Computed values

formula & space group & method & result \\
\hline
triclinic TaIn₂Br₈ & P1̄, triclinic & r2SCAN+rVV10 shifted to the HSE06 gap & optical absorption coefficient for vertical transitions at a wavelength of 589 nm 12 per μm \\
orthorhombic TiRb₂PoS₂ & Cmcm, orthorhombic & r2SCAN+rVV10 shifted to the HSE06 gap & optical absorption coefficient for vertical transitions at a wavelength of 589 nm 8.8 per μm \\
La4FeSb2S10 & Pbcm & r2SCAN shifted to the HSE06 gap & optical absorption coefficient for vertical transitions at a wavelength of 589 nm 9.3 per μm \\
rhombohedral Bi₂HgK₂Cs₂ & R3̄m, rhombohedral & r2SCAN+rVV10 shifted to the HSE06 gap & optical absorption coefficient for vertical transitions at a wavelength of 589 nm 18 per μm \\
Ba3MgRhO6 & R-3c & r2SCAN shifted to the HSE06 gap & optical absorption coefficient for vertical transitions at a wavelength of 589 nm 25 per μm \\
tetragonal UCs₂S₄ & I4/mmm, tetragonal & r2SCAN+rVV10 shifted to the HSE06 gap & optical absorption coefficient for vertical transitions at a wavelength of 589 nm 19 per μm \\
trigonal Zr₃Br₂Cl₄ & P3m1, trigonal & r2SCAN+rVV10 shifted to the HSE06 gap & optical absorption coefficient for vertical transitions at a wavelength of 589 nm 18 per μm; ideal solar cell efficiency η (thickness L = 0.5 μm, direct absorption) 10.7 % \\
KScPuCl6 & P-31c & r2SCAN+rVV10 shifted to the HSE06 gap & optical absorption coefficient for vertical transitions at a wavelength of 589 nm 7.2 per μm \\